We ran r2SCAN on HSE06 geometries on the point defect Ni_Hf in monoclinic HfO2 (net charge -2, spin quantum number 1, approx. C1 local symmetry) and found that its N↑ − N↓ summed over all Hf atoms is 0.02 electrons, its N↑ − N↓ summed over all Ni atoms is 1.71 electrons and its N↑ − N↓ summed over all O atoms is 0.28 electrons. When Ti on Hf's site in HfZrO4 (space group Pc) (polar orthorhombic phase, Hf and Zr in alternate (001) planes, charge +2, spin 1, about C1 symmetry) is calculated with r2SCAN on HSE06 geometries (remark: a lower, rearranged state exists), the N↑ − N↓ summed over all Hf atoms is -0.01 electrons, the N↑ − N↓ summed over all O atoms is 2.10 electrons, the N↑ − N↓ summed over all Ti atoms is -0.05 electrons and the N↑ − N↓ summed over all Zr atoms is -0.04 electrons.